Simulation summary

formula	space group	method	bulk modulus [GPa]
Cd2Zn2Se3Te	No. 5	Stillinger-Weber (force field)	60